DFT results

| Crystal | Symmetry | System | Theory | Remark | Result |
|---|---|---|---|---|---|
| β-gallium sesquioxide | - | N_O-V_O associate, on O bonded to 3 Ga at 1.91 Å on average and O bonded to 4 Ga at 2.01 Å on average, magnetization 0 μB per cell at charge +1 and 1 μB per cell at charge 0, not the lowest-energy form at charge +1 | r2SCAN | one charge is never the lowest (negative U); one vibration describes it poorly; the host also self-traps holes; from an extrapolated curve; such barriers missed their lab check, and real ones can be far lower | E_b (Marcus), hole capture, q = 0 0.02 eV |
| monoclinic indium gallium zinc oxide | P2/m | W_In-O_i associate, ordered cation arrangement, at the In site with 6 O nearest neighbours, mean distance 2.19 Å, net magnetization 1 μB in charge state +2 and 0 μB in charge state +1, metastable structure in charge state +2 | r2SCAN | one charge is never the lowest (negative U); one charge would lose its carrier to a band; from an extrapolated curve; such barriers missed their lab check, and real ones can be far lower | nonradiative electron capture barrier in the Marcus approximation, charge state +2 before capture 0.20 eV; E_b (Marcus), hole capture, q = +1 0.49 eV |
| gallium(III) antimonide | - | vanadium-on-Ga substitution, net magnetization 2 μB (q = 0), 3 μB (q = -1) | HISS | such barriers missed their lab check, and real ones can be far lower | nonradiative electron capture barrier in the Marcus approximation, charge state 0 before capture 0.58 eV; classical barrier for hole capture at charge state -1 (configuration-coordinate diagram) 0.13 eV; E_b (Marcus), hole capture, q = -1 0.13 eV |
| bixbyite In2O3 | Ia-3 | interstitial H next to interstitial O, net spin 1 μB at charge +2 and 0 μB at charge +1, in a metastable form at charge +2 | r2SCAN | the pair isn't bound at some charges; one charge would lose its carrier to a band; from an extrapolated curve; such barriers missed their lab check, and real ones can be far lower | nonradiative electron capture barrier in the Marcus approximation, charge state +2 before capture 0.36 eV |
| α-quartz silicon(IV) oxide | P3221 | P_Si-V_Si associate, net magnetization 0 μB (q = -1), 1 μB (q = -2) | HISS | a lower electronic state was found; one charge is never the lowest (negative U); one vibration describes it poorly; from an extrapolated curve; such barriers missed their lab check, and real ones can be far lower | nonradiative electron capture barrier in the Marcus approximation, charge state -1 before capture 0.16 eV |
| 4H-carborundum | P63mc | Mg_Si-Mg_Si associate, both on k sites of Si, spin moment 2 μB in charge state -2 and 1 μB in charge state -3 | HISS | the spin is unsure; the pair isn't bound at some charges; such barriers missed their lab check, and real ones can be far lower | nonradiative electron capture barrier in the Marcus approximation, charge state -2 before capture 1.28 eV; E_b (Marcus), hole capture, q = -3 0.81 eV |
| monoclinic hafnium(IV) oxide | P21/c | Sr_Hf-Li_i associate, total spin moment of 1 μB in the 0 charge state and 0 μB in the -1 charge state, with a metastable structure in the -1 charge state | DD-r2SCAN | one charge is never the lowest (negative U); from an extrapolated curve; such barriers missed their lab check, and real ones can be far lower | nonradiative electron capture barrier in the Marcus approximation, charge state 0 before capture 2.07 eV |
| monoclinic zirconium(IV) oxide | P21/c | N_O defect, O site with Zr coordination number 3 and average bond distance 2.09 Å, supercell moment 1 μB for charge +4, 0 μB for charge +3, metastable atomic arrangement for charge +3 | HSE06 | it has rearranged away from the named sites; one charge is never the lowest (negative U); the host also self-traps holes; such barriers missed their lab check, and real ones can be far lower | E_b (Marcus), hole capture, q = +3 0.00 eV |
| indium monophosphide | - | Ru_In defect, net magnetization 0 μB (q = +1), 1 μB (q = 0) | HSE06 | such barriers missed their lab check, and real ones can be far lower | nonradiative electron capture barrier in the Marcus approximation, charge state +1 before capture 0.13 eV; classical barrier for hole capture at charge state 0 (configuration-coordinate diagram) 0.63 eV; E_b (Marcus), hole capture, q = 0 0.51 eV |
| elemental silicon | - | In_Si-Te_Si associate, net magnetization 0 μB (q = +1), 1 μB (q = 0) | HISS | depends on the cell's size; such barriers missed their lab check, and real ones can be far lower | nonradiative electron capture barrier in the Marcus approximation, charge state +1 before capture 0.01 eV |
| ordered Hf0.5Zr0.5O2 | Pc | V_O-V_Zr associate, O position, neighbour shell 1 Hf + 2 Zr averaging 2.11 Å, spin moment 1 μB at q = -1, 0 μB at q = -2 | r2SCAN | one charge is never the lowest (negative U); the carrier changes its orbital on the way; such barriers missed their lab check, and real ones can be far lower | nonradiative electron capture barrier in the Marcus approximation, charge state -1 before capture 1.77 eV |
| wurtzite AlN | P63mc | Ca on Al's site next to a vacancy of Al, net spin 2 μB at charge -2 and 1 μB at charge -3, in a metastable form at charge -2 | HSE06 | the pair isn't bound at some charges; the carrier changes its orbital on the way; such barriers missed their lab check, and real ones can be far lower | nonradiative electron capture barrier in the Marcus approximation, charge state -2 before capture 1.80 eV; E_b (Marcus), hole capture, q = -3 1.29 eV |
| zinc-blende GaAs | F-43m | vacancy of As next to interstitial H, net spin 0 μB at charge 0 and 1 μB at charge -1, in a metastable form at charge 0 and -1 | HISS | one charge is never the lowest (negative U); other motions may carry the capture; from an extrapolated curve; such barriers missed their lab check, and real ones can be far lower | E_b (Marcus), hole capture, q = -1 0.47 eV |
| magnesium monoxide | - | Rh_Mg defect, net magnetization 1 μB (q = +2), 0 μB (q = +1) | DD-r2SCAN | the carrier changes its orbital on the way; such barriers missed their lab check, and real ones can be far lower | E_b (Marcus), hole capture, q = +1 0.04 eV |
| rutile titanium(IV) oxide | - | Rh_Ti defect, net magnetization 3 μB (q = +2), 2 μB (q = +1) | r2SCAN | depends on the cell's size; from an extrapolated curve; such barriers missed their lab check, and real ones can be far lower | nonradiative electron capture barrier in the Marcus approximation, charge state +2 before capture 0.87 eV |
| β-trisilicon tetranitride | - | P_Si-V_N associate, N site type: 3 × Si at mean 1.74 Å, spin polarization 0 μB at q = -2 and 1 μB at q = -3 | HISS | a lower electronic state was found; it has rearranged away from the named sites; other motions may carry the capture; such barriers missed their lab check, and real ones can be far lower | E_b (Marcus), hole capture, q = -3 1.19 eV |